{"compound": "HfTi2CN2", "space_group": "P-3m1", "method": "PBE", "density of states within about 0.2 eV of the Fermi level [states/eV per atom]": 0.331}
{"compound": "Na2Mg5Sn3", "space_group": "I4/mmm", "system": "+2.25% (001) biaxial strain", "method": "TPSS", "density of states within about 0.2 eV of the Fermi level [states/eV per atom]": 0.301}
{"compound": "Ni6GeSi2", "space_group": "P31m", "system": "keeping the Pd6GeSi2 lattice", "method": "LDA", "remark": "doubtful", "density of states within about 0.2 eV of the Fermi level [states/eV per atom]": 0.357}
{"compound": "Pt2Ge3", "space_group": "P-3m1", "method": "PBE", "density of states within about 0.2 eV of the Fermi level [states/eV per atom]": 0.485, "Drude plasma energy (mean over directions) [eV]": 6.831, "Drude plasma energy (in the basal plane) [eV]": 7.337, "Drude plasma energy (along c) [eV]": 5.685, "resistivity times mean free path, ρλ (mean over directions) [10⁻¹⁶ Ω m²]": 9.101, "resistivity times mean free path, ρλ (in the basal plane) [10⁻¹⁶ Ω m²]": 8.003}
{"compound": "HfZrCo6B", "space_group": "P4mm", "system": "biaxially strained by -3.6% in the (100) plane, cell otherwise fixed", "method": "PBE", "density of states within about 0.2 eV of the Fermi level [states/eV per atom]": 0.697, "spin polarisation near the Fermi level [%]": -44.40, "largest spin moment on one atom [μB]": 0.724, "energy relative to the unstrained cell [meV/atom]": 49.48, "mean in-plane stress, positive in tension [GPa]": -19.92}
{"compound": "Cr2AlNbSe6", "space_group": "R3", "method": "PBE", "density of states within about 0.2 eV of the Fermi level [states/eV per atom]": 0.318, "spin polarisation near the Fermi level [%]": -55.69, "largest spin moment on one atom [μB]": 3.083}
{"compound": "MoVN2", "space_group": "P4/mmm", "method": "r2SCAN", "remark": "doubtful", "density of states within about 0.2 eV of the Fermi level [states/eV per atom]": 0.725}
{"compound": "layered perovskite Sr2MoO4", "system": "uniaxially strained by +2.4% along [110]", "method": "PBE", "density of states within about 0.2 eV of the Fermi level [states/eV per atom]": 0.384}
{"compound": "CdHgSTe", "space_group": "P4/mmm", "method": "r2SCAN", "density of states within about 0.2 eV of the Fermi level [states/eV per atom]": 0.212, "mean Fermi velocity [10⁵ m/s]": 8.173}
{"compound": "WReTe4", "space_group": "P-6m2", "system": "at 6 GPa", "method": "LDA", "density of states within about 0.2 eV of the Fermi level [states/eV per atom]": 0.552}
{"compound": "TiTa2Nb2N5", "space_group": "C2/m", "system": "biaxially strained by +1% in the (001) plane, cell otherwise fixed", "method": "PBE", "density of states within about 0.2 eV of the Fermi level [states/eV per atom]": 0.370, "energy relative to the unstrained cell [meV/atom]": 4.547, "mean in-plane stress, positive in tension [GPa]": 6.960}
{"compound": "T′-lanthanum copper oxide", "system": "+1.5% [100] uniaxial strain, lateral dimensions fixed", "method": "PBEsol", "remark": "doubtful", "density of states within about 0.2 eV of the Fermi level [states/eV per atom]": 0.141}
{"compound": "Ni3Au3Sn2", "space_group": "Pm", "system": "+1% (001) biaxial strain", "method": "PBEsol", "remark": "doubtful: the average over energy may be far from the value at the Fermi level itself, and can even change the other way", "density of states within about 0.2 eV of the Fermi level [states/eV per atom]": 0.520}
{"compound": "PbSrRu2O6", "space_group": "Imm2", "method": "revPBE", "density of states within about 0.2 eV of the Fermi level [states/eV per atom]": 0.487, "spin polarisation near the Fermi level [%]": -37.32, "largest spin moment on one atom [μB]": 1.205}
{"compound": "La2NiSiO6", "space_group": "P4/mmm", "system": "at 9 GPa", "method": "r2SCAN", "remark": "not the ground state", "density of states within about 0.2 eV of the Fermi level [states/eV per atom]": 0.125, "spin polarisation near the Fermi level [%]": -69.51, "largest spin moment on one atom [μB]": 1.478}
{"compound": "LaIrGe3", "space_group": "I4mm", "system": "keeping the LaFeGe3 lattice", "method": "LDA", "density of states within about 0.2 eV of the Fermi level [states/eV per atom]": 0.283}
{"compound": "AgCu2Sn", "space_group": "F-43m", "system": "at 16 GPa", "method": "PW91", "density of states within about 0.2 eV of the Fermi level [states/eV per atom]": 0.203, "mean Fermi velocity [10⁵ m/s]": 12.95}
{"compound": "molybdenum monophosphide (MoP)", "space_group": "P-6m2", "method": "PBEsol", "density of states within about 0.2 eV of the Fermi level [states/eV per atom]": 0.378, "mean Fermi velocity [10⁵ m/s]": 6.417}
{"compound": "PtNiAl2", "space_group": "Pmn21", "system": "biaxially strained by -3% in the (100) plane, cell otherwise fixed", "method": "PBE", "density of states within about 0.2 eV of the Fermi level [states/eV per atom]": 0.328, "energy relative to the unstrained cell [meV/atom]": 25.37, "mean in-plane stress, positive in tension [GPa]": -10.52}
{"compound": "TaZrCN", "space_group": "R3m", "method": "rVV10", "density of states within about 0.2 eV of the Fermi level [states/eV per atom]": 0.297, "mean Fermi velocity [10⁵ m/s]": 7.648}
{"compound": "Fe2PtNi", "space_group": "Pmmm", "method": "PBE", "density of states within about 0.2 eV of the Fermi level [states/eV per atom]": 0.604, "mean Fermi velocity [10⁵ m/s]": 4.247, "spin polarisation near the Fermi level [%]": -41.00, "largest spin moment on one atom [μB]": 2.723}
{"compound": "TiMoAl6", "space_group": "C2/m", "method": "WC", "density of states within about 0.2 eV of the Fermi level [states/eV per atom]": 0.256}
{"compound": "RhCo", "space_group": "R-3m", "system": "+1.2% (11-20) biaxial strain", "method": "LAK", "density of states within about 0.2 eV of the Fermi level [states/eV per atom]": 0.839, "mean Fermi velocity [10⁵ m/s]": 4.792, "spin polarisation near the Fermi level [%]": -57.71, "largest spin moment on one atom [μB]": 2.206}
{"compound": "Pt4GeSi3", "space_group": "Pm", "method": "PW91+SOC", "density of states within about 0.2 eV of the Fermi level [states/eV per atom]": 0.248}
{"compound": "PbGe9", "space_group": "Imm2", "system": "uniaxially strained by -1.5% along [100]", "method": "GFN1-xTB (tight binding)", "density of states within about 0.2 eV of the Fermi level [states/eV per atom]": 0.054, "energy relative to the unstrained cell [meV/atom]": 1.344, "uniaxial stress, positive in tension [GPa]": -1.133}
{"compound": "HfVSe4", "system": "nanosheet, keeping the HfVS4 lattice", "method": "PBEsol", "density of states within about 0.2 eV of the Fermi level [states/eV per atom]": 0.512, "spin polarisation near the Fermi level [%]": 42.43, "largest spin moment on one atom [μB]": 0.910}
{"compound": "Co3Pd2Ni3", "space_group": "Pm", "system": "+2% biaxial strain in the (001) plane", "method": "PBE+D2", "density of states within about 0.2 eV of the Fermi level [states/eV per atom]": 1.287, "spin polarisation near the Fermi level [%]": -75.61, "largest spin moment on one atom [μB]": 1.956}
{"compound": "NiAs-type MoN", "space_group": "P63/mmc", "system": "+1.5% uniaxial strain along [1-100]", "method": "LDA", "density of states within about 0.2 eV of the Fermi level [states/eV per atom]": 0.475, "mean Fermi velocity [10⁵ m/s]": 6.832}
{"compound": "FeCoPdAu", "space_group": "Pmmm", "method": "PBEsol", "density of states within about 0.2 eV of the Fermi level [states/eV per atom]": 0.864, "mean Fermi velocity [10⁵ m/s]": 3.143, "spin polarisation near the Fermi level [%]": -68.24, "largest spin moment on one atom [μB]": 3.010}
{"compound": "Ta2NbN3", "space_group": "Cm", "method": "revTPSS", "density of states within about 0.2 eV of the Fermi level [states/eV per atom]": 0.044}
{"compound": "TiWRu2", "space_group": "P4/mmm", "system": "keeping the TiNbRu2 lattice", "method": "LDA", "density of states within about 0.2 eV of the Fermi level [states/eV per atom]": 0.919, "mean Fermi velocity [10⁵ m/s]": 3.275}
{"compound": "CsCl-type TiFe", "method": "LDA", "density of states within about 0.2 eV of the Fermi level [states/eV per atom]": 0.324, "mean Fermi velocity [10⁵ m/s]": 4.486}